According to DFT (PBEsol), a (11-20)-oriented Ba2AgSi surface (R3m) (d_slab = 6.8 Å) has a surface formation energy of 0.57 J/m^2.
According to r2SCAN meta-GGA, a (0001)-oriented Cr3Fe surface (R-3m) (d_slab = 4.0 Å) (remark: doubtful) has a surface formation energy of 2.31 J/m^2.
According to r2SCAN meta-GGA, an arsenic substitutional on selenium in a sheet of GeSSe (dopant: As, 12.5%) (remark: doubtful) has an E_vac − EF of 4.06 eV.
At the r²SCAN+rVV10+SOC level, Bi substituting for Sn (9-fold site) in Ba3In2Sn3 (P21/m) (1 in 12) (remark: doubtful: it includes the strain energy of another functional's geometry) shows a substitution energy of -0.27 eV.
At the DFT (PBEsol) level, TiTaRuCo (Pmmm) shows a N(E) within ~0.4 eV of EF of 0.850 states/eV per atom, a near-EF spin polarization of 10.99 % and a maximum spin magnetic moment on a single atom of 1.239 μ_B.
According to HSE06 hybrid DFT, Ba2NiB2O6 (C2/m) has a maximum spin magnetic moment on a single atom of 1.773 μ_B.
At the r²SCAN+D3(BJ) level, a tungsten substitutional on tantalum in InTaO4 (C2/m) (on 1 of 6 sublattice sites) (remark: doubtful: the result may have an error that comes from the set-up or the analysis) shows a maximum spin magnetic moment on a single atom of 0.416 μ_B.
According to DFT-LDA, a neutral vacancy on the indium sublattice (next to 4 Sb) in In3NSb2 (I-4m2) (periodic cell with 30 atoms) has a N(E) within ~0.4 eV of EF of 0.317 states/eV per atom.
At the HSE06 hybrid DFT level, a (001)-oriented PtS2 surface (Fd-3m) (d_slab = 12.5 Å) shows a calculated band gap of 0.86 eV. When bulk PtS2 (P-3m1) is measured, the band gap is 0.95 eV (layer-type structure).
According to MGGAC, a (10-10)-oriented Ca2H3Br surface (P-3m1) (d_slab = 10.0 Å) has an E_vac − E_CBM of 0.78 eV.
According to HSE06 hybrid DFT, the (010) surface of Sr2SnO2S2 (C2/m) (5.7 Å film) has a surface formation energy of 0.77 J/m^2.
At the DFT-LDA level, a (11-20)-oriented trigonal K2SiH6 surface (d_slab = 5.3 Å) shows a VBM depth below vacuum of 3.37 eV.
At the LDA+U level, BaEuH2Cl2 (Imma) (remark: doubtful: it includes the strain energy of another functional's geometry) shows an energy relative to the composition-weighted average of EuHCl and BaHCl in their P4/nmm forms of 18.78 meV per atom.
According to r2SCAN meta-GGA, a neutral vacancy on the sulfur sublattice (next to 4 Cd and 2 Mg) in Mg2Cd2S3Se (Cmmm) (32-atom cell, chemical potentials of the pure elements) has an energy of formation of 2.87 eV.
At the DFT (PBEsol) level, a neutral oxygen self-interstitial in BaUSi2O8 (Cmcm) (24-atom cell, chemical potentials of the pure elements) shows an energy of formation of 2.96 eV.
At the HSE06 hybrid DFT level, Cl substituting for N in MgMoN2 (P63/mmc) (1 in 16) shows a calculated width of the largest electronic gap close to EF of 0.433 eV and a calculated occupied-unoccupied gap of 0.000 eV.
At the DFT-LDA level, an atomically thin sheet of MnC2O6 (R-3) (N = 4 layers) shows a VBM depth below vacuum of 7.74 eV.
At the r2SCAN meta-GGA level, an indium substitutional on tin in Sc3Ir2NiSn3 (P-62m) (dopant: In, 11.1%) shows a N(E) within ~0.4 eV of EF of 0.356 states/eV per atom.
According to r²SCAN+D3(BJ)-ATM+SOC, a neutral hydrogen interstitial in Ti5In2 (C2/m) (titanium-rich, 28 atoms/cell) (remark: doubtful: it includes the strain energy of another functional's geometry) has an energy of formation of -0.91 eV.
At the r2SCAN meta-GGA level, a neutral copper antisite on the arsenic site in Mg2CuAs2O8 (P-1) (periodic cell with 26 atoms) (remark: doubtful) shows a calculated width of the largest electronic gap close to EF of 1.677 eV.
According to MACE-MPA-0 (machine-learned potential), a neutral oxygen interstitial in Ti2In2N (R-3m) (35-atom cell, chemical potentials of the pure elements) has an energy of formation of -2.76 eV.
According to r2SCAN meta-GGA, a lead substitutional on antimony (8-fold site) in YbMnSb2 (P4/nmm) (on 1 of 16 sublattice sites) (remark: doubtful) has a substitution energy of 0.72 eV.
According to DFT-LDA, Mo substituting for Ag in Ag2CdGeS4 (Pmn21) (1 in 8) has a total spin moment ms of the cell of 0.998 μ_B and a maximum spin magnetic moment on a single atom of 0.570 μ_B.
At the r²SCAN+D3(BJ) level, an atomically thin sheet of YInI6 (C2) (N = 2 layers) shows an E_vac − E_CBM of 4.64 eV.
At the HSE06 hybrid DFT level, a (010)-oriented Ca2Pd2Ga surface (C2/c) (d_slab = 8.5 Å) shows a calculated band gap of 0.00 eV.
At the HSE06 hybrid DFT level, a sheet of SbGaSe2Te (remark: doubtful) shows an E_vac − E_CBM of 4.70 eV.
According to r2SCAN meta-GGA, Mg3Y3Pt2Al (P31m) has a N(E) within ~0.4 eV of EF of 0.649 states/eV per atom.
According to r2SCAN meta-GGA, a (001)-oriented Ta3Ga2N surface (P4132) (d_slab = 5.2 Å) has a mean nearest-neighbor separation of 2.260 Å, a geometric slab thickness excluding atomic radii of 4.414 Å and a smallest interatomic separation of 1.971 Å.
According to DFT (PBEsol), Sn5SiGe6 (P1) has a lattice constant a of 4.249 Å, a lattice parameter b of 7.395 Å and a unit cell dimension c of 11.31 Å.
At the DFT (PBEsol) level, a (100)-oriented Hf2Zr3Rh3 surface (Immm) (d_slab = 6.8 Å) shows a N(E) within ~0.2 eV of EF of 1.138 states/eV per atom.
At the HSE06 hybrid DFT level, a (100)-oriented In3AlSb4 surface (C2/m) (d_slab = 21.0 Å) shows a calculated band gap of 0.00 eV.
According to r2SCAN meta-GGA, a (11-20)-oriented CoCuIn3 surface (P3m1) (d_slab = 8.8 Å) has an E_vac − EF of 4.38 eV.